First-principles data

At the ωB97M-V//r²SCAN+rVV10 level, SnCl4 adsorbed on the clean, buckled-dimer Si(100)-p(2×2) surface (coverage 0.85 per nm², reacted: split into SnCl2 (on Si) and 2 × Cl (on Si), 2 Sn-Cl bonds opened) (remark: the same calculation in r2SCAN+rVV10 missed its lab check; other products may be lower) shows a reactive adsorption energy from the gas (negative if exothermic) of -5.49 eV.
At the HSE06 on r²SCAN geometries level, a Ga atom (neighbours O at 1.81, 1.84, 1.85 and 1.87 Å; nearest metal Ga at 2.76 Å; 4.87 Å from the defect) at an O vacancy (charge +1; the missing O was bonded to 2 Ga; nearest metals Ga at 1.9 Å, Ga at 2.9 Å, Ga at 3.1 Å, Ga at 3.4 Å and Ga at 3.5 Å) in a-Ga2O3 (remark: a learned potential made the glass; this form is never the stable one in HSE06) shows a net s spin on the atom (in its PAW sphere) of 0.001 electrons, a net p spin on the atom (in its PAW sphere) of 0.001 electrons and a net d spin on the atom (in its PAW sphere) of 0.001 electrons.